Calculated properties

With r2SCAN on r2SCAN+rVV10 geometries, we obtain for the reaction Ta-N + H2 → Ta-H + H-N of one molecule with one Ta-N bond in Ta3N5 with an amorphous structure (single site chosen for a low-energy TS and product: bond length 2.2 Å, Ta under attack bound to 6 N, departing N bound to 3 Ta with angles of 94° and 172° to that bond) (remark: the same calculation in r2SCAN+rVV10 missed its lab check on reaction energies; a learned potential made the glass; other bonds change too; the search is unsure in glasses with a metal; the attacked bond doesn't fully break) a reaction energy relative to the gas-phase molecule and the pristine glass (negative = exothermic) of -0.23 eV. Calculations on the etch step (*Si)(*SiH)SiBr2 → the surface without it + SiBr2(g) (SiBr2 leaving; once the site has reacted with 1 HBr) on Si(110):H (1 H per top Si) (simulation box with 1.25 nm² in-plane area) with rev-vdW-DF2//r2SCAN+rVV10 (remark: not checked against measurements) yield a reaction energy to the pre-desorption adsorbed state of 0.50 eV. Calculations on the reaction H* + H* → H2(g) (recombinative desorption) at two bonded surface atoms (Ga-H and N-H) on otherwise clean GaAs(110) (1.35 nm² cell) with rev-vdW-DF2//r2SCAN+rVV10 (remark: not checked against measurements) yield a reaction energy to the separated products of 1.02 eV, a pre-desorption reaction energy (to adsorbed products) of 0.96 eV and a desorption energy E_des (gaseous product) of 0.06 eV. Calculations on the reaction Al(C2H5)2(Cp)* → Al(C2H5)2* + (Cp)* on Al/Cu-terminated η2-CuAl(001) (axes b < c < a) with RPBE//rev-vdW-DF2 (remark: this method puts whole depositions too far uphill; an adsorbate's ring lies on the surface, and has nearly left its metal) yield a reaction energy with each species adsorbed separately of -0.65 eV. With RPBE//rev-vdW-DF2, we obtain for CH3OH* → CH2OH* + H* on acac-precovered Ru(0001) (2.5 acac/nm²) (1.59 nm² cell, acac: acetylacetonate) (remark: not checked against measurements) a reaction energy with each species adsorbed separately of -0.63 eV. Calculations on the transfer of one hydrogen atom from HCOOH* to the surface, leaving HCOO*, on Ir(211) initially covered with 1.6 Cp rings/nm² (slab area 1.82 × 10⁻¹⁴ cm² per cell) with RPBE//rev-vdW-DF2 (remark: not checked against measurements) yield a reaction energy with each species adsorbed separately of -1.21 eV. Calculations on the N(CH3)2 detachment step on Al–Ru-terminated RuAl(110) (Al(N(CH3)2)2(acac)* → Al(N(CH3)2)(acac)* + N(CH3)2*) (acac: acetylacetonate) with rev-vdW-DF2 (remark: this method puts whole depositions too far uphill) yield a reaction energy with each species adsorbed separately of 0.15 eV. Calculations on the reaction Ge-Se + HBr → Ge-Br + H-Se of one molecule with one Ge-Se bond in GeSe2 with an amorphous structure (site selected for a low-lying product state, Ge–Se distance 2.44 Å, first shell of 2 Se for the attacked Ge and 2 Ge for the leaving Se, Ge–Se–Ge = 94°) with r2SCAN on r2SCAN+rVV10 geometries (remark: the same calculation in r2SCAN+rVV10 missed its lab check on reaction energies; a learned potential made the glass) yield a reaction energy relative to the gas-phase molecule and the pristine glass (negative = exothermic) of 0.08 eV. Calculations on the reaction Hf(HN(CH3)2)(N(CH3)2)2(NH2)* → Hf(N(CH3)2)2(NH2)* + HN(CH3)2* on Hf/N-terminated HfN(100) with r2SCAN+rVV10//rev-vdW-DF2 (remark: this method puts whole depositions too far uphill) yield a reaction energy with each species adsorbed separately of -0.09 eV. Calculations on the reaction Rh(acac)(cod)* → Rh(CH3C(O)CHC(CH2)O)(cod)* + H* on Rh(211) (acac: acetylacetonate, cod: 1,5-cyclooctadiene) with optB88-vdW//rev-vdW-DF2 (remark: this method puts whole depositions too far uphill) yield a reaction energy with each species adsorbed separately of -0.46 eV. With HSE06-D3(BJ)//r2SCAN+rVV10, we obtain for the reaction O-H* + O-SnBr3* → (O)2SnBr2* + HBr (later ligand exchange; following O-H* + SnBr4 → O-SnBr3* + HBr; the grafted Sn is bonded to one O of the surface) on amorphous SiO2 with 4.1 OH/nm² (slab model with a 1.45 nm² lateral cell) (remark: not checked against measurements; one patch of a glass that a learned potential made) a reaction energy to the separated products of 1.41 eV, a pre-desorption reaction energy (to adsorbed products) of 0.98 eV and a desorption energy E_des (gaseous product) of 0.43 eV. With r2SCAN+rVV10//rev-vdW-DF2, we obtain for the WCl6* + H* → WCl5* + HCl* step on the (110) surface of W (remark: this method puts whole depositions too far uphill) a reaction energy with each species adsorbed separately of -1.48 eV. Calculations on the reaction InCl3(g) → InCl2* + Cl* (dissociative adsorption; the two halves go to neighbouring atoms of two dimers in one row) at whichever two nearby dimer atoms give the lowest path (bare Ge and bare Ge) on clean germanium (001) surface with a 2×1 reconstruction (slab model with a 2.56 nm² lateral cell) with r2SCAN+rVV10 (remark: not checked against measurements; a state with two lone dangling bonds may have a lower, spin-polarized form; other bonds change too) yield a reaction energy with the separated reactants as the zero of energy, to the product of -2.70 eV. Calculations on the reaction CHCHC* → CHC* + CH* on Ni-terminated δ-Ni2Si(100) (axes b < a < c) precovered with 15.3 Si per nm² (slab area 1.05 × 10⁻¹⁴ cm² per cell) with rev-vdW-DF2 (remark: not checked against measurements) yield a reaction energy with each species adsorbed separately of -0.17 eV. With PBE0-D3(BJ) on r2SCAN+rVV10 geometries, we obtain for the reaction Ca-O + H2 → Ca-H + H-O of one molecule with one Ca-O bond in CaMgSi2O6 with an amorphous structure (lowest-lying among such bonds considered) (remark: the same calculation in r2SCAN+rVV10 missed its lab check on reaction energies; a learned potential made the glass; the search is unsure in glasses with a metal) a reaction energy relative to the gas-phase molecule and the pristine glass (negative = exothermic) of 0.67 eV. With rev-vdW-DF2, we obtain for the reaction TaH3(cyclo[CCHCHCHCH])(Cp)* → TaH3(Cp)* + cyclo[CCHCHCHCH]* on N-terminated ε-TaN(10-11) (remark: this method puts whole depositions too far uphill; an adsorbate's ring lies on the surface, and has nearly left its metal) a reaction energy with each species adsorbed separately of -0.27 eV. With rev-vdW-DF2//r2SCAN+rVV10, we obtain for the reaction O-H* + SiH(NMe2)3 → O-SiH(NMe2)2* + HNMe2 (first ligand exchange) on hydroxylated monoclinic HfO2(-111), with 2.3 terminal OH and 2.3 bridging OH per nm² (1.31 nm² cell) (remark: not checked against measurements; other bonds change too) a reaction energy from separated reactants to separated products of -0.99 eV. With rev-vdW-DF2//r2SCAN+rVV10, we obtain for the reaction Ti(NMe2)4 → Ti(NMe2)3* + NMe2* (dissociative adsorption) on clean (111) surface of Pt (slab model with a 1.07 nm² lateral cell) (remark: not checked against measurements; its electronic state is in doubt; other bonds change too) a reaction energy with the separated reactants as the zero of energy, to the product of -2.24 eV. Calculations on the etch step (*N)2(*NH)SiF + Cl(g) → (*N)2SiClF + *NH• (Cl• breaking the Si-N back bond (to *NH), from the Si side) on β-Si3N4(0001) surface terminated with 6.0 F and 6.0 NH per nm² (periodic surface cell, 1.50 nm² in area) with rev-vdW-DF2//r2SCAN+rVV10 (remark: not checked against measurements; other bonds change too; without the halogen atom's spin-orbit coupling) yield a reaction energy with the separated reactants as the zero of energy of 3.26 eV. Calculations on CHCHN_ads → C2H2_ads + N_ads on aluminum-terminated NiAl(100) with optB88-vdW//rev-vdW-DF2 (remark: not checked against measurements) yield a reaction energy with each species adsorbed separately of -0.30 eV. With r2SCAN on r2SCAN+rVV10 geometries, we obtain for the reaction Si-O + HCl → Si-Cl + H-O of one molecule with one Si-O bond in amorphous SiOCN with 11% H (modelled as Si40O40N18C10H14) (lowest found in a search over such bonds) (remark: the same calculation in r2SCAN+rVV10 missed its lab check on reaction energies; the glass is a bond-switching model) a reaction energy relative to the gas-phase molecule and the pristine glass (negative = exothermic) of -0.09 eV. Calculations on the reaction Co(acac)2* → Co(acac)* + acac* on Co/Si-terminated CoSi2(110) (acac: acetylacetonate) with RPBE//rev-vdW-DF2 (remark: this method puts whole depositions too far uphill) yield a reaction energy with each species adsorbed separately of -1.59 eV. Calculations on the reaction P=O + H2 → P(H)-OH of one molecule with one P=O bond in phosphorus-doped oxide (PSG) with 1 P per 8 Si (Si32P4O74 cell) (for one 1.45 Å bond taken as typical, with the attacked P fourfold coordinated by O at 1.45, 1.57, 1.57 and 1.58 Å and the doubly bonded O 1-fold coordinated by P) with PBE0-D3(BJ) on r2SCAN+rVV10 geometries (remark: the same calculation in r2SCAN+rVV10 missed its lab check on reaction energies; the glass is a bond-switching model) yield a reaction energy relative to the gas-phase molecule and the pristine glass (negative = exothermic) of 0.66 eV. With r2SCAN+rVV10//rev-vdW-DF2, we obtain for CH3OH* dissociation into CH3* and OH* on F-precovered Mo(321) (10.8 F/nm²) (slab area 1.11 × 10⁻¹⁴ cm² per cell) (remark: not checked against measurements) a reaction energy with each species adsorbed separately of -1.15 eV. With rev-vdW-DF2, we obtain for the reaction SiH* → H* + Si* on Si-terminated Mo3Si(110) precovered with 17.7 F per nm² (slab area 1.35 × 10⁻¹⁴ cm² per cell) (remark: not checked against measurements; the surface itself rearranges; the layer rearranges into a higher form than its reference, and a lower one may exist; an adsorbed state may be short-lived) a reaction energy with each species adsorbed separately of 0.99 eV. Calculations on the reaction HCl(g) → Cl* + H* (dissociative adsorption; Cl goes to the Al adatom and H to the N rest atom) at an adatom and the nearest rest atom (bare Al and bare N) on AlN (000-1) surface, 2×2, Al adatoms, otherwise adsorbate-free (slab model with a 1.00 nm² lateral cell) with HSE06-D3(BJ)//r2SCAN+rVV10 (remark: not checked against measurements) yield a reaction energy with the separated reactants as the zero of energy, to the product of -4.39 eV. With optB88-vdW//rev-vdW-DF2, we obtain for the HfSi(210) surface reaction SiHBr3* → SiBr3* + H* (Si-terminated slab, cell edges b < c < a) (remark: not checked against measurements) a reaction energy with each species adsorbed separately of -0.44 eV. With RPBE//r2SCAN+rVV10, we obtain for the reaction WCl5 → WCl4* + Cl* (dissociative adsorption) on bare Nb(110) (1.23 nm² cell) (remark: not checked against measurements; other bonds change too) a reaction energy with the separated reactants as the zero of energy, to the product of -5.75 eV. Calculations on Al(C2H5)_ads + H_ads → Al_ads + C2H6_ads on aluminum-terminated Ni2Al3(10-11) with rev-vdW-DF2 (remark: this method puts whole depositions too far uphill) yield a reaction energy with each species adsorbed separately of 0.15 eV. Calculations on the reaction H2O(g) → OH* + H* (dissociative adsorption) at two atoms of one trimer (bare As and bare As) on clean (111)B surface of GaAs with 2×2 reconstruction (slab model with a 1.66 nm² lateral cell) with HSE06-D3(BJ)//r2SCAN+rVV10 (remark: not checked against measurements; other bonds change too) yield a reaction energy with the separated reactants as the zero of energy, to the product of 1.95 eV. Calculations on the reaction Si-Si + HCl → Si-Cl + H-Si of one molecule with one Si-Si bond in a-Si:H supercell of composition H12Si108 (hydrogen atomic fraction 10%) (at a 2.37 Å bond chosen as representative, where the Si under attack is bound to 4 Si and the departing Si to 4 Si, the latter's back bonds at 90°, 96° and 116° to the bond) with r2SCAN+rVV10 (remark: this method missed its lab check on reaction energies; a learned potential made the glass; some cells of the glass have a lower form; the molecule splits at another bond first) yield a reaction energy relative to the gas-phase molecule and the pristine glass (negative = exothermic) of 1.08 eV. With r2SCAN+rVV10//rev-vdW-DF2, we obtain for AlI3* + CuCl* -> AlClI3* + Cu* on Al/Cu-terminated θ CuAl2 (101) (remark: this method puts whole depositions too far uphill) a reaction energy with each species adsorbed separately of 0.73 eV.